First-principles data

According to optB88-vdW//rev-vdW-DF2, the reaction 4 Co(s) + Si2H6(g) → 2 Co2Si(s) + 3 H2(g) (remark: not checked against measurements) has a reaction energy (electronic) of -2.74 eV, a Gibbs free energy change at 200 °C for gaseous reactants and products each at 1 bar of -3.68 eV, a Gibbs free energy change at 300 °C for gaseous reactants and products each at 1 bar of -3.85 eV and a Gibbs free energy change at 400 °C for gaseous reactants and products each at 1 bar of -4.03 eV.

According to HSE06 on r2SCAN geometries, an O atom (bonded to 3 Ga and 1 Zn; 3.92 Å from the defect) at interstitial H (charge -1; as H on metal; nearest metals Ga at 1.6 Å, Zn at 1.9 Å, Ga at 3.0 Å, Ga at 3.2 Å and Ga at 3.2 Å) in amorphous ternary oxide containing gallium and zinc in a mole ratio of 5 to 1 (remark: such values missed their lab check; a learned potential made the glass; usually not the lowest form at this charge; the sign means little, as η is near 1) has a ¹⁷O quadrupolar coupling constant C_Q of -2.00 MHz.

At the r2SCAN with HSE06 band edges level, substitutional Li on the Y site (Li_Y) in YAG (YAG) (growth conditions chosen to minimise the dopant's formation energy, chemical potentials of -2.97 eV (Li) and -8.29 eV (Y) referenced to the elements) (remark: not checked against measurements) shows an E_form at the VBM (q = -2) of 7.56 eV and a formation energy for EF in the middle of the band gap of 1.30 eV.

According to LAK + Landauer transport, the Sn-decorated (11-23)[1-100] symmetric tilt grain boundary in hcp Ru (substitutional solute on the Ru site, 3.63 atoms nm⁻²) (remark: the same calculation in r2SCAN missed its lab check on pure metals' clean boundaries; may not be converged) has a solute-induced increase in specific grain boundary resistance of 0.053 fΩ m², an areal resistance of 0.709 fΩ m², a mean electron reflection probability of 55.3 % and a conductance per area from the Landauer formula of 0.7801 ×10¹⁵ S/m².

According to RPBE//rev-vdW-DF2, SiH2Cl2* → SiHCl2* + H*, Co/Si-terminated CoSi(100), 0.6 iPr-dad nm⁻² precoverage (1.56 nm² cell, iPr-dad: 1,4-diisopropyl-1,4-diazabutadiene) has a reverse barrier height, Eb,rev, from products at infinite separation on the surface of 0.15 eV and an apparent activation energy relative to the gas-phase reactant of -0.47 eV.

At the HSE06 level, N_O-H complex near the a-Al2O3/a-InGaZnO4 interface (distance from interface 1 into the amorphous InGaZnO4: 6.5 Å) (remark: one site in one model; the passivant doesn't stay bonded at the defect; its depth differs with its charge; this method missed its lab check) shows a Fermi-contact term A_iso for N-14, atom of highest spin density, q = +5 of 43.4 MHz.

At the r2SCAN on HSE06 geometries level, substitutional Cd on the Si site (Cd_Si) in α-quartz silica (charge -1, spin 1/2, about C1 symmetry, nucleus: O with 1 Si at 1.57 Å and 1 Cd at 2.05 Å, 2.97 Å from the atom with the most spin) shows a net unpaired spin inside the atomic Voronoi polyhedron of 0.093 electrons.

At the r²SCAN level, a vacancy of S next to a vacancy of Zn in zinc-blende ZnS in F-43m (charge 0, atom: Zn with 3 S at 2.24 to 2.27 Å, 2.9 Å from the defect) shows a ground-state Bader charge of Zn of 0.91 e and a Δq_Bader(Zn) relative to the pristine bulk of -0.03 e.

According to r²SCAN, an H atom (neighbours In at 1.75 Å (which has 4 O), In at 1.93 Å (5 O); nearest O at 2.33 and 2.71 Å) at an O vacancy with one H 3.4 Å away (charge -1; as H on metal; the missing O was bonded to 3 In and 1 Ga; the metals nearest to the vacant site are In at 1.5 Å, In at 2.0 Å, Ga at 2.2 Å, In at 3.3 Å and Ga at 3.6 Å) in amorphous ternary oxide containing indium and gallium in a mole ratio of 1 to 1 (remark: such values missed their lab check, which had only other elements; a learned potential made the glass; metals trap two of the electrons, and in HSE06 such forms are almost never as stable as charge +1) has a nuclear quadrupole coupling constant C_Q of ²H of 0.085 MHz and an asymmetry parameter η of the electric field gradient tensor of 0.08.

According to r2SCAN+rVV10 on rev-vdW-DF2 geometries, an ordered monolayer of the thiol C6H5F9S (R-SH → RS* + ½ H2, R = 1H,1H,2H,2H-perfluorohexyl) on bare (100)-oriented copper surface (molecules packed at 2.63 per nm², 1 to a cell) (remark: this kind of calculation missed its lab check; without the metal adatoms that real thiolates bind; such changes were mostly too negative) has a work-function modification Δϕ due to the coating of -0.75 eV.

According to PBEsol on HSE06 geometries, C on B's site next to a vacancy of B in BN in F-43m (charge +1, spin 3/2, about Cs symmetry, nucleus: N with 3 B at 1.53 Å, with the most spin) has an isotropic ¹⁴N hfcc of 10.9 MHz, a ¹⁴N anisotropic hyperfine constant b (A∥ = a + 2b) of 10.0 MHz, a ¹⁴N nuclear quadrupole coupling constant of 1.92 MHz and a net unpaired spin inside the atomic Voronoi polyhedron of 0.585 electrons.

According to r2SCAN + defect scattering theory, Cl at a vacancy of Cu near Cu on Al's site in Al3Cu2 in No. 164 (in place of one Al atom on the 2d site) (remark: not checked against measurements) has an orientationally averaged specific residual resistivity (dilute limit) of 31.6 μΩ cm per at.%, a dρ_0,a/dc (c → 0) of 28.0 μΩ cm per at.% and a c-axis residual resistivity per atomic percent in the dilute limit of 38.6 μΩ cm per at.%.

According to rev-vdW-DF2, the band of the N-H stretch of weakly hydrogen-bonded NH bonded to three Al (2 modes per cell) at the reacting site before the step O-H* + MoO2Cl2 → O-MoO2Cl* + HCl on (10-10) surface of AlN with one OH group bonded to each outermost aluminum and one hydrogen atom to each outermost nitrogen (simulation cell of 0.9 nm²) has a mean internuclear distance r of the bonds taking part in the stretch of 1.038 Å.

At the LAK on r2SCAN geometries level, an O atom (bonded to 3 Ga; 2.68 Å from the defect) at an O vacancy (charge 0; the missing O was bonded to 2 Ga and 1 Zn; nearest metals Ga at 1.5 Å, Ga at 1.6 Å, Zn at 2.7 Å, Ga at 3.0 Å and Ga at 3.5 Å) in amorphous 1:4:1 indium-gallium-zinc oxide (remark: such values missed their lab check; a learned potential made the glass) shows a ¹⁷O quadrupolar coupling constant C_Q of 5.07 MHz.

At the ωB97X-D3(BJ) level, the transition state of the gas-phase ligand exchange B(CH3)3 + Si(CH3)3(N(CH3)2) → B(CH3)2(N(CH3)2) + Si(CH3)4 (on the singlet surface) shows a length of the breaking B–C bond of 2.11 Å, a MBO of the breaking B–C bond of 0.37, a length of the breaking Si–N bond of 2.18 Å, a MBO of the breaking Si–N bond of 0.41, a forming B–N bond length of 1.53 Å and a Mayer's bond order for the nascent boron-nitrogen bond of 0.87.

At the RPBE on r2SCAN geometries level, Ge diffusing by the vacancy mechanism in AlTi2C in No. 194 (substituting for Al, as a complex with a vacant Al site) (remark: not checked against measurements) shows a solute–vacancy binding energy (positive = attractive) of 0.13 eV.

According to r2SCAN+rVV10, Zn-Ge co-doped h-BN-like AlN (8.33% Zn, 8.33% Ge of cation sites), constrained to be planar (fully relaxed, single Al40Zn4Ge4N48 SQS) (remark: not checked against measurements) has an a of 3.296 Å and a c-axis lattice constant of 4.220 Å.

At the PBE0-D3(BJ)/SMD//B3LYP-D4 level, the reaction in which H2O2 oxidises the Ge–Ge bond of the germanium model fragment Ge(OH)F2-GeH3 in an aqueous medium (3 further explicit waters, etchant at 1 mol/L, a second alternative to the lowest path found, multistep oxidation) (remark: this method missed its lab check; ωB97M-V's barriers for Ge and SiGe are far above those from measured etch rates) shows a free energy of activation ΔG_act (25 °C, max. rise from reactants or any prior minimum) of 106.8 kJ mol⁻¹.

According to r2SCAN+rVV10 on rescaled PBEsol geometries, the step edge parallel to [011] between (100) terraces of platinum in No. 225 (not reconstructed, height of one monolayer) (remark: this method missed its lab check; not converged with the slab's thickness or the k-mesh) has a line energy of an isolated step (extrapolated from terraces 4.2 to 15.2 Å wide) of 5.6 meV/Å.

According to r2SCAN+rVV10, In:HfO2 in the antipolar Pbca phase, 6.25 cation% In, with compensating V_O on 1.56% of O sites (Hf30In2O63 SQS supercell, one configuration, matched to the polar phase's (001) plane at +2% biaxial strain, own lowest-energy orientation) has a crystal volume per cation-sublattice site of 33.73 Å³ and a mean in-plane stress (tensile positive) of 7.5 GPa.

At the r²SCAN level, S substituting for Mo at the coincidence interface of tetragonal MoSi2(110) with Ru(0001) (one solute atom per 1.24 nm², matched at 7:19 surface cells, rotated by 4.2°, Ru strained by 1.6% and 1.3%) (remark: not checked against measurements; an idealized interface, with no sites tried inside the Ru; the conductor would break within itself first) shows a FS segregation energy from bulk MoSi2 substitution to the Ru fracture surface (negative = bound) of -7.08 eV.

According to PBEsol on HSE06 geometries, the Ti–Zr complex (Ti_Hf–Zr_Hf) in hafnium oxide in No. 29 (charge -2, spin 1, about C1 symmetry, nucleus: Ti with 7 O at 2.15 to 2.40 Å, part of the defect and with the most spin) (remark: the electron may be partly the host's own) has a net unpaired spin inside the atomic Voronoi polyhedron of 1.441 electrons.

According to rev-vdW-DF2 with HSE06 band edges, As at an interstitial site (As_i) in rocksalt lead selenide (chemical potentials referenced to the elemental phases) (remark: a lower state may be missing; not checked against measurements) has a formation energy for EF in the middle of the band gap of 2.40 eV and an equilibrium charge state for a mid-gap Fermi level of 1 e.

According to r2SCAN+rVV10//rev-vdW-DF2, Al(C2H5)3 adsorbed on Al-terminated Al3Ta(110) precovered with 17.9 Ta per nm² (1.4 nm² cell) (remark: the same calculation in rev-vdW-DF2 missed its lab check on clean surfaces; an adsorbed state may be short-lived; it may split as it lands) has a surface binding energy of the adsorbate, Eb (negative if bound) of -4.23 eV.

At the binary-encounter-Bethe (BEB) theory on G0W0 levels//ωB97X-D3(BJ) level, gaseous MoO2MeCl (name: chloro(methyl)dioxomolybdenum) (remark: not checked against measurements) shows an electron-impact total ionization cross section (TICS) at 12 eV of 0.0505 Å², an electron-impact total ionization cross section (TICS) at 15 eV of 1.18 Å², an electron-impact total ionization cross section (TICS) at 20 eV of 4.27 Å², an electron-impact total ionization cross section (TICS) at 30 eV of 8.60 Å², an electron-impact total ionization cross section (TICS) at 50 eV of 12.4 Å² and an electron-impact total ionization cross section (TICS) at 70 eV of 13.5 Å².

According to rev-vdW-DF2, H substituting for one Si atom 2.1 Å beneath the Ru/Si-terminated (110) surface of CsCl-type RuSi (H displaced to one side of the vacant site, energy includes forming the vacancy) has a H height above the topmost atoms of the clean surface of -1.25 Å, a H offset from the lattice site of 0.86 Å, a d_min(H–Ru) of 1.76 Å, a Bader charge on H of -0.09 e and a largest shift in a host atom's position of 0.11 Å.

At the HSE06 level, the O–H complex (O_N–H_i) in beta-silicon nitride (N site with 3 Si ligands, mean bond length 1.74 Å, net spin moment 0 μB when the charge is -2 and 1 μB when it is -3, metastable geometry at charge -2) (remark: it has rearranged away from the named sites; one charge is never the lowest (negative U); the pair isn't bound at some charges; such barriers missed their lab check, and real ones can be far lower) shows an Eb,n (classical, CC diagram, q = -2 before capture) of 0.24 eV.

At the ωB97X-D3(BJ) level, the exit-channel complex of the gas-phase Ni(CH2CHCH2)2 + SiCl(CH3)3 → Ni(CH2CHCH2)Cl + Si(CH2CHCH2)(CH3)3 ligand exchange (spin-zero state) shows an entropy with respect to the infinitely separated reactants (298 K, 1 bar) of -163.7 J/(mol K) and a sum of Hirshfeld atomic charges Σq over the fragment from reactant 1 of 0.22 e.

According to r2SCAN ΔSCF, the O atom (of those within 4 Å) whose 1s level changes most at an O vacancy (charge 0) in amorphous ternary oxide containing gallium and zinc in a mole ratio of 1 to 2 (remark: not checked against measurements; a learned potential made the glass; some sites include a lasting rearrangement of the glass) has a mean O 1s binding-energy shift of the 5 sites coordinated by 1 Ga and 3 Zn, referenced to the mean for O in the defect-free film of -0.23 eV and an O 1s core-level shift (CLS) averaged over the 8 sites with 4 Zn as bonded neighbours and referenced to the mean O binding energy in the defect-free film of -0.48 eV.

At the r2SCAN on r2SCAN+rVV10 geometries level, one N2 molecule in glassy Y2O3 (at one cell's bottleneck, in a ring of 4 Y and 4 O atoms, centred 1.33 Å from the nearest atom of the undisturbed glass, closest contact N to O 2.00 Å) (remark: not checked against measurements; a learned potential made the glass; bonds of the glass change; the gas is partly an ion, which semilocal DFT favours; a lower path may be missing; counted from a lower form of the glass) shows a diffusion activation energy ED (maximum along the most favourable pathway through the glass, measured from the most stable site) of 3.30 eV.

At the LAK ΔSCF on r2SCAN geometries level, an O atom (bonded to 2 Ti at 2.22 to 2.26 Å, 2 Hf at 2.26 Å and 1 La at 2.44 Å; bonded to the added La; 1.6 Å into the orthorhombic Hf0.5Zr0.5O2 from the electrode's outer plane that the polarization points towards) at La on Ti's site (0.3 Å outside the electrode's outer plane that the polarization points towards) in a stack of TiN(111)–orthorhombic Hf0.5Zr0.5O2–TiN(111) sandwich structure with its oxygen content raised by 5.6 atoms/nm² (remark: atoms' shifts narrowly missed their lab check; one small model of the interface; the oxide has a head-to-head domain wall; the shift's zero is unsure by a few tenths of an eV) shows an O 1s XPS shift relative to the mean line of pristine orthorhombic-phase Hf0.5Zr0.5O2, 3 to 5.5 Å from the metal of -0.73 eV.

According to r2SCAN+rVV10, one O2 molecule on free-standing monolayer 1H-MoS2, one-ring hole (three Mo plus three S columns) (dissociative chemisorption state) (remark: one such state, which may not be the lowest) has a M_tot (spin) of 2 Bohr magnetons.